Calculated properties

Calculations on Ir(cyclo[C(CH2)CHCHCHCH]) adsorbed on Ir(111) with rev-vdW-DF2 yield a shortest bond from adsorbate Ir to surface Ir of 2.49 Å, a shortest bond from adsorbate C to surface Ir of 2.18 Å, a longest Ir-C bond length within the adsorbate of 2.24 Å and a longest C-C bond length within the adsorbate of 1.48 Å.